* La2Au [P-62m]: r2SCAN volume per atom 29.9 Å³/atom
* ScNiGa [Pnma]: PBE E_f -0.66 eV per atom